First-principles data

Boltzmann equation in PET-MAD, on a structure that the potential relaxed and DFT didn't predicts that PbLaY3Ge3O13 (space group P63) (temperature: 300) has a mean LTC at 300 K (phonon Boltzmann equation, machine-learned force field) of 1.10 W/(m K), a largest eigenvalue of the κl tensor at 300 K (MLIP + BTE) of 1.58 W/(m K), a lowest directional lattice thermal conductivity at 300 K from the Boltzmann transport equation with a machine-learning interatomic potential of 0.87 W/(m K), a κph anisotropy ratio (max/min, 300 K, MLFF + BTE) of 1.83, a directionally averaged lattice thermal conductivity κL of the isotopically pure crystal at 300 K from the phonon BTE with an ML potential of 1.11 W/(m K) and a phonon ⟨Γ/ω⟩ at 300 K (MLIP, BTE) of 3.72 %.
HSE gives Mg2BeS3 (space group Imm2) (temperature: 300) a phonon thermal conductivity along c at 300 K from Boltzmann transport calculations with the HSE06 hybrid functional of 20.17 W/(m K).